amorphous-phase Al2O3, θ(F) = 7.2 nm⁻², ligand transfer F* + SnCl4 → Cl* + SnFCl3, which hands Cl to a top Al atom (originally bonded to 2 O and 2 F), surface unit cell of 1.11 nm² by rev-vdW-DF2//r2SCAN+rVV10 (remark: r2SCAN+rVV10 missed its lab check on barriers; a higher saddle may lie on the way; a lower path may exist; one patch of a glass that a learned potential made; the surface is metastable, as it has a lower form) → ΔE‡ relative to the adsorbed state 0.67 eV, transition state energy with respect to the separated reactants 0.17 eV, reverse activation energy from the adsorbed products 0.55 eV, overall barrier height with desorption, max(Ej − Ei) for state j after state i 1.07 eV
amorphous HfO2 with 6.7 OH/nm², reaction OH* + PhSH → SPh* + H2O (PhSH = benzenethiol), 1.19 nm² surface unit cell by ωB97M-V//r2SCAN+rVV10 (remark: r2SCAN+rVV10 missed its lab check on barriers; an approximate top, which may be no true saddle; one patch of a glass that a learned potential made) → ΔE‡ (from the adsorbed state) 0.21 eV, ETS relative to the separated reactants -0.89 eV